Computed values

SCAN+rVV10 gives Ba<sub>3</sub>Be<sub>3</sub>AsP<sub>2</sub>H<sub>3</sub> [R3, #146] an energy of mixing from BaBePH and BaBeAsH in the P3m1 structure of -0.072 meV/atom.